{"formula": "a-InGaZnO4", "case": "O atom (bonded to 2 In and 1 Ga; 2.64 Å from the defect) at interstitial H (charge -1; as H on metal; nearest metals Ga at 1.8 Å, In at 1.9 Å, Ga at 2.7 Å, Zn at 3.0 Å and In at 3.1 Å)", "xc": "LAK on r2SCAN geometries", "remark": "such values missed their lab check; a learned potential made the glass; usually not the lowest form at this charge", "¹⁷O quadrupolar coupling constant C_Q [MHz]": 3.85}